When neutral titanium on the zirconium site in rhombohedral ZrTiC2 (zirconium titanium carbide) [No. 166] (28-site supercell, all Δμ = 0 relative to the elemental phases) is calculated with DFT (PBE) (remark: doubtful: it includes the strain energy of another functional's geometry), the E_f is 0.0 eV.

When a neutral sulfur-site vacancy (site 1 of 3) in trigonal NbMo2S3Se3 [No. 156] (36-site supercell, all Δμ = 0 relative to the elemental phases) is calculated with SCAN (remark: doubtful: it includes the strain energy of another functional's geometry), the E_f is 2.7 eV.

We ran DFT (PBE) on a neutral aluminum-site vacancy (next to 6 Al, 3 Nb and 3 Ti) in trigonal Ti3NbAl2C2 (titanium niobium aluminum carbide) [No. 156] (32-site supercell, all Δμ = 0 relative to the elemental phases) (remark: doubtful: it includes the strain energy of another functional's geometry) and found that its E_f is 3.2 eV.

We ran DFT (PBE) on a neutral O interstitial in IrNiCuAl3 [P4mm] (24-atom cell, from the pure elements) and found that its E_f is -0.4 eV.

We ran DFT (PBE) on a neutral zinc-site vacancy (site 2 of 2) in hexagonal ZnTe (zinc telluride) [No. 186] (32-atom supercell, Te-rich conditions) (remark: doubtful: it includes the strain energy of another functional's geometry) and found that its E_f is 0.8 eV.

We ran MACE-MPA-0 (machine-learned potential) on a neutral barium-site vacancy in cubic double perovskite Ba2NaOsO6 (30-site supercell, all Δμ = 0 relative to the elemental phases) and found that its E_f is 6.0 eV.

We ran DFT-LDA on a neutral scandium-site vacancy in hexagonal ScAlN2 (scandium aluminum nitride) [No. 187] (48-site supercell, all Δμ = 0 relative to the elemental phases) and found that its E_f is 9.8 eV.

We ran SevenNet-0 (machine-learned potential) on neutral sulfur on the tin site (next to 5 S and 1 Te) in rhombohedral Sn4S7Te [No. 160] (24-site supercell, all Δμ = 0 relative to the elemental phases) and found that its E_f is 2.1 eV.

When a neutral phosphorus-site vacancy in tetragonal SrPd2AsP [No. 107] (25-site supercell, all Δμ = 0 relative to the elemental phases) is calculated with PET-MAD-S 1.6 (machine-learned potential), the E_f is 1.6 eV.

We ran DFT-LDA on a neutral tantalum-site vacancy in trigonal TaMoS3Te [No. 156] (24-site supercell, all Δμ = 0 relative to the elemental phases) (remark: doubtful: it includes the strain energy of another functional's geometry) and found that its E_f is 5.8 eV.

When a neutral nitrogen-site vacancy (next to 6 Mo) in trigonal WMo3N4 (tungsten molybdenum nitride) [No. 164] (32-site supercell, all Δμ = 0 relative to the elemental phases) is calculated with r2SCAN meta-GGA, the E_f is 1.4 eV.

When a neutral germanium-site vacancy (site 2 of 2) in orthorhombic K3AuGe4 (potassium gold germanide) [No. 59] (32-site supercell, all Δμ = 0 relative to the elemental phases) is calculated with DFT (PBEsol) (remark: doubtful), the E_f is 1.6 eV.

We ran rSCAN on a neutral lithium interstitial defect in α-cristobalite silicon(IV) oxide (24-atom supercell, O-rich conditions) (remark: doubtful: it includes the strain energy of another functional's geometry) and found that its E_f is 1.6 eV.

When neutral thorium on the rhodium site in L12 ThRh3 (32-atom supercell, Th-rich conditions) is calculated with PET-OMat-S (machine-learned potential), the E_f is -0.2 eV.

We ran r2SCAN meta-GGA on neutral platinum on the silicon site in orthorhombic Pt4SiGe [No. 65] (24-site supercell, all Δμ = 0 relative to the elemental phases) (remark: doubtful: it includes the strain energy of another functional's geometry) and found that its E_f is 3.0 eV.

We ran DFT (PBE) on a neutral fluorine-site vacancy in tetragonal LiF (lithium fluoride) [No. 139] (F-rich chemical potentials, 32 atoms per supercell, biaxial ε_∥ = +0.5% in (001)) and found that its E_f is 7.0 eV.

We ran DFT-LDA on neutral nickel on the zirconium site in cubic Laves phase ZrNi2 (24-atom supercell, Ni-rich conditions) (remark: doubtful: it includes the strain energy of another functional's geometry) and found that its E_f is -1.0 eV.

When a neutral Se-on-S antisite in CdZnSSe [Pmm2] (under +0.75% of biaxial strain in the (100) plane ({100} on the underlying tetragonal axes), 32-atom cell, from the pure elements) is calculated with r2SCAN+rVV10, the E_f is 0.3 eV.

We ran DFT-LDA on a neutral Ni vacancy (4-fold site) in Ni3S4 [I41/amd] (28-atom cell, Ni-rich) (remark: doubtful: it includes the strain energy of another functional's geometry) and found that its E_f is 1.7 eV.

We ran DFT (PBE) on neutral cadmium on the tellurium site in trigonal Cd2SeTe [No. 156] (biaxially strained by +1.5% in the (0001) plane, supercell of 36 atoms, pure-element chemical potentials) (remark: doubtful) and found that its E_f is 2.6 eV.

When a neutral bismuth-site vacancy (site 6 of 8) in monoclinic Bi4Se3Te3 [No. 6] (40-site supercell, all Δμ = 0 relative to the elemental phases) is calculated with PBE+D3(BJ), the E_f is 2.2 eV.

We ran PET-OMat-S (machine-learned potential) on a neutral Sn vacancy (site 1 of 2) in LiSbSn2O6 [R3] (30-atom cell, from the pure elements) and found that its E_f is 2.8 eV.

We ran PET-OMat-S (machine-learned potential) on a neutral Cd interstitial in MgCd2Zn3O6 [C2] (36-atom cell, from the pure elements) and found that its E_f is 2.8 eV.

When the neutral antimony self-interstitial in rhombohedral Sb2Se2Te [No. 166] (35-site supercell, all Δμ = 0 relative to the elemental phases) is calculated with r2SCAN+rVV10 (remark: doubtful: it includes the strain energy of another functional's geometry), the E_f is 2.9 eV.